First-principles data

- MnPtNi2N [P4/mmm], Cd substituting for Mn, 1 in 8: DFT-r2SCAN average DOS within approximately ±0.4 eV of the Fermi level 0.699 states/eV per atom, spin polarization near E_F -25.13 %, net μ_spin per cell 10.29 μ_B, maximum local spin moment 3.537 μ_B